First-principles data

| Crystal | Space group | System | Functional | Static dielectric constant |
|---|---|---|---|---|
| CsRb5Au2Br4 | C2/m | -1.5% biaxial strain in the (001) plane, other dimensions held | DFT-r2SCAN | 5.0 |